Calculated properties

crystal & symmetry & system & functional & remark & result \\
\hline
orthorhombic perovskite SmScO3 & - & T/K = 600 & DFT (r2SCAN) & - & κL 2.3 W/mK; phonon thermal conductivity of the isotopically pure crystal 2.3 W/mK; lattice thermal conductivity at a crystallite size of 100 nm 1.9 W/mK; thermal diffusivity due to phonons 0.75 mm²/s; CV 3.07 MJ/(m³ K); heat-capacity-weighted phonon–phonon linewidth in per cent of frequency 6.0 \\
Pt3Si & C2/m & at 600 K & DFT (r2SCAN) & metallic, and in good metals electrons carry most of the heat; by r2SCAN, their part is 26 W/(m K) at 300 K; the lattice part leaves out scattering by electrons, so may be too high & κL,a 1.8 W/mK; lattice thermal conductivity along [010] 1.1 W/mK; c-axis lattice thermal conductivity 1.6 W/mK \\
K3Ba2US6 & C2/m & T/K = 600 & r²SCAN+rVV10 & - & κL 0.85 W/mK; phonon thermal conductivity of the isotopically pure crystal 0.85 W/mK; lattice thermal conductivity at a crystallite size of 100 nm 0.70 W/mK; thermal diffusivity due to phonons 0.62 mm²/s; CV 1.37 MJ/(m³ K); heat-capacity-weighted phonon–phonon linewidth in per cent of frequency 7.6 \\
TlBiPo2 & R-3m & T/K = 300 & r²SCAN+rVV10 & - & κL 1.2 W/mK; phonon thermal conductivity of the isotopically pure crystal 1.2 W/mK; lattice thermal conductivity at a crystallite size of 100 nm 1.1 W/mK; thermal diffusivity due to phonons 1.1 mm²/s; CV 1.12 MJ/(m³ K); heat-capacity-weighted phonon–phonon linewidth in per cent of frequency 4.8 \\